Calculations on AlH(CH₃)I adsorbed on the Al-terminated (110) surface of γ-TiAl with optB88-vdW//rev-vdW-DF2 (remark: the same calculation in rev-vdW-DF2 missed its lab check on binding energies; some starts fell apart, so it may be short-lived) yield a harmonic free energy of adsorption at 10 Pa (200 °C) of -0.50 eV, a harmonic free energy of adsorption at 10 Pa (300 °C) of -0.22 eV and a harmonic free energy of adsorption at 10 Pa (400 °C) of 0.05 eV.
Calculations on rupture of the Si–O linkage of Si(OH)₃-OSiH₃ (a molecular model of SiO₂) on attack by HF together with HCl in water (3 further explicit waters, etchant at 1 mol/L, its parts already together, associative path) with PBE0-D3(BJ)/SMD//B3LYP-D4 (remark: this method missed its lab check) yield a Gibbs energy of the reactant complex relative to the separated reactants (25 °C) of 7.3 kJ/mol, a Gibbs energy of the first transition state relative to the separated reactants (Si-F forms and H transfer, 25 °C) of 60.2 kJ/mol, a Gibbs energy of the first intermediate relative to the separated reactants (adduct, 25 °C) of 38.0 kJ/mol, a Gibbs energy of the second transition state relative to the separated reactants (H transfer, 25 °C) of 44.2 kJ/mol, a Gibbs energy of the second intermediate relative to the separated reactants (adduct, 25 °C) of 36.8 kJ/mol and a Gibbs energy of the product complex relative to the separated reactants (25 °C) of 3.9 kJ/mol.
Calculations on substitutional Ga on the Al site in α-aluminium oxide (charge +1, spin 1/2, about C1 symmetry, nucleus: Al with 6 O at 1.82 to 2.00 Å, 1.85 Å from the atom with the most spin) with r2SCAN on HSE06 geometries yield a quadrupole coupling eQVzz/h of ²⁷Al of -2.95 MHz and a net spin on the atom (in its Voronoi cell) of -0.007 electrons.
With r2SCAN-D4//ωB97X-D3(BJ), we obtain for dissociative electron attachment to gas-phase SiF₃(NH₂) forming NH₂⁻ and SiF₃ (remark: not checked against measurements) a thermochemical threshold energy at 0 K of 4.26 eV.
Calculations on the reaction H₂* + F* → HF* + H* on Mo(110) with rev-vdW-DF2 (remark: not checked against measurements) yield a reaction energy (each species adsorbed separately) of 0.67 eV.
Calculations on a defect pair of substitutional O on the S site and a H interstitial in 2H-molybdenum(IV) sulfide (2H polytype, at the measured lattice, charge +1, C3v symmetry, local vibrational mode: the highest of 3, mainly a stretch of O-H) with RPBE yield a harmonic wavenumber of 3548 cm-1.
With r2SCAN+rVV10, we obtain for the reaction CH3* → CH2* + H* (decomposition of an adsorbed fragment; the group's H moves to a surface C atom that is two bonds from its site) at two neighbouring atoms of a step's edge (C-CH3 and bare C) on otherwise hydrogen-terminated 4H-SiC(0001) surface with steps one bilayer high (2.62 nm² cell) a length of the new H-C bond in the product of 1.10 Å.
With HSE, we obtain for a defect pair of substitutional C on the N site and an Al monovacancy in wurtzite aluminium nitride (charge -1, spin 1/2, about Cs symmetry, nucleus: Al with 3 N at 1.87 to 1.92 Å and 1 C at 1.94 Å, 3.12 Å from the atom with the most spin) (remark: this charge is never the stable one; the isotropic part lacks core polarization) an isotropic ²⁷Al hyperfine coupling a of 3.63 MHz and an axial ²⁷Al hyperfine coupling b (A∥ = a + 2b) of -0.47 MHz.
With r2SCAN-D4/SMD//B3LYP-D4, we obtain for the aqueous oxidation of the Ge-Ge bond of GeH(GeH3)(SiH3)-GeH3 (a cluster model of SiGe) by HO2⁻ (3 further explicit waters, etchant at 1 mol/L, one-step oxidation) (remark: this method missed its lab check; ωB97M-V's barriers for Ge and SiGe are far above those from measured etch rates) a Gibbs energy barrier at 25 °C (largest rise from the reactants or any minimum reached first) of 78.5 kJ/mol and a log10 of the Eyring rate per bond in s⁻¹ (25 °C, 1 mol/L of etchant) of -1.0.
Calculations on the step Ti(c-CCHCHCHCHCH)(C₆H₆)(ad) → Ti(C₆H₆)(ad) + c-CCHCHCHCHCH(ad) at the N/Ti-terminated (100) face of TiN with r2SCAN+rVV10//rev-vdW-DF2 (remark: this method puts whole depositions too far uphill) yield a reaction energy (each species adsorbed separately) of 1.30 eV.
With HSE06 ΔSCF on r2SCAN geometries, we obtain for an In atom (with a share of the trapped electrons; neighbours O at 2.15, 2.20, 2.20, 2.21 and 2.56 Å; nearest metal In at 2.80 Å; 4.25 Å from the defect) at interstitial H (charge -1; as a hydroxyl; nearest metals Ga at 2.3 Å, Ga at 2.8 Å, In at 3.3 Å, In at 3.3 Å and In at 3.6 Å) in InGaZnO₄ quenched into the amorphous state at 270 K ps⁻¹ (remark: not checked against measurements; a learned potential made the glass; metals trap two of the electrons, and in HSE06 such forms are almost never as stable as charge +1; without the cell's charged background, about 0.2 eV higher per unit of positive charge) a core-level In 3d binding-energy shift (relative to its element's mean in the defect-free film) of -0.39 eV.
With binary-encounter-Bethe (BEB) theory on Hartree-Fock orbitals with an ωB97M-V threshold, we obtain for gaseous GeF3 (name: trifluorogermyl radical) (remark: not checked against measurements) a total electron-impact ionization cross section at 12 eV of 0.0209 Å², a total electron-impact ionization cross section at 15 eV of 0.150 Å², a total electron-impact ionization cross section at 20 eV of 0.573 Å², a total electron-impact ionization cross section at 30 eV of 2.22 Å², a total electron-impact ionization cross section at 50 eV of 4.05 Å² and a total electron-impact ionization cross section at 70 eV of 4.85 Å².
Calculations on 5-atom nickel cluster on the (0001) surface of ruthenium (lowest flat-lying form) with r2SCAN+rVV10 (remark: the program warned about an electronic state) yield a shortest Ni-Ni distance within the cluster of 2.42 Å, a shortest distance to a surface Ru atom of 2.38 Å, a net Bader charge on the cluster of 0.10 e, a net Hirshfeld spin moment on the cluster of 3.6 μB and an adhesion energy against the free cluster frozen in this shape (positive if bound) of 12.53 eV.
Calculations on a Cl atom (in CH3Cl2HfO; bonded to Hf; Cl-Hf 2.34 Å) of the adsorbed product of the step O-HfCl3* + MeOH → O-HfCl2(OMe)* + HCl (earlier: HfCl4 binds at O-H and loses Cl as HCl) on hydroxylated α-cristobalite SiO₂(101) (single silanols, 4.9 OH/nm²) (coverage 0.61 per nm²) with r2SCAN ΔSCF on r2SCAN+rVV10 geometries (remark: its lab check passed, but had no case like this; the product may have lower forms) yield a core-level Cl 2p3/2 binding energy (from the vacuum level of the adsorbate-free surface, calibrated to one measured line) of 204.42 eV.
With HSE, we obtain for interstitial In in wurtzite ZnO [P63mc] (in the lowest form on its migration path) (remark: depends on the cell's size; not checked against measurements) a lowest principal value of the elastic dipole (positive if it expands the crystal) (charge +3, Fermi level at the valence band top) of 19.3 eV, a middle principal value of the elastic dipole (positive if it expands the crystal) (charge +3, Fermi level at the valence band top) of 24.0 eV and a highest principal value of the elastic dipole (positive if it expands the crystal) (charge +3, Fermi level at the valence band top) of 26.1 eV.
With r2SCAN+rVV10, we obtain for SiMe3Cl adsorbed on hydroxylated β-Ga2O3(010), with 5.8 terminal OH and 5.8 bridging OH per nm² (coverage 0.73 per nm², intact) (remark: at best metastable, as a reacted form is lower in r2SCAN+rVV10) a deformation energy of the surface of 0.06 eV, a deformation energy of the adsorbate of 0.03 eV, an interaction energy of the deformed adsorbate and surface of -0.78 eV and a nonlocal dispersion term of the adsorption energy of -0.39 eV.